DFT results

rhombohedral GaO3Sb (R3m, No. 160), in the unit cell of SbAlO3 by vdW-DF-cx+U+SOC -> calculated lowest direct band-gap energy E_dir 3.240 eV
trigonal B3Ga3N4P2 (P3m1, No. 156) by r2SCAN+rVV10 -> DOS within ~0.4 eV of E_F 0.089 states/eV per atom
cubic CaZn (Pm-3m, No. 221) by PET-OMAD-S (machine-learned potential) -> G_Hill 24.93 GPa, E_Hill 61.17 GPa, elastic constant C11 60.60 GPa, elastic constant C12 25.66 GPa, elastic constant C44 31.64 GPa, isotropic Poisson ratio (VRH) 0.227
orthorhombic AlGeO5Y (Pbam, No. 55), biaxial ε_∥ = +1.5%, (010) plane by DFT-r2SCAN -> d_max from Y to its first coordination shell 2.547 Å, lattice strain perpendicular to the (010) planes -0.992 %